Formula  System  Method  Remark  Work function [eV]
WSe2 (tungsten(IV) selenide)  sheet, keeping the PtSe2 lattice  HSE03  doubtful: this k-mesh is coarse for a metal  5.15